Simulation summary

At the PBEsol level, tetragonal Ag8Ti (I4/mmm) shows a cell volume per atom of 17 Å³/atom.